At the r²SCAN+rVV10 level, Cl₇Hg₂Rb₃ [I4/mmm] shows an E_f of -1.58 eV per atom.

According to r²SCAN+D4, GeS3Cl [R32] has a crystallographic density Dx of 2.33 g/cc.

According to r2SCAN meta-GGA, B₄HfNb₂ [Immm] has an average volume per atom of 10.8 Å^3/atom.

According to the study of doping limits (r²SCAN, against HSE06's band edges), sodium yttrium sulfide [R3̄m] has a p-type Fermi-level pinning energy above the valence-band maximum of 0.65 eV and a depth of the n-type pinning level below the bottom of the conduction band of -0.47 eV.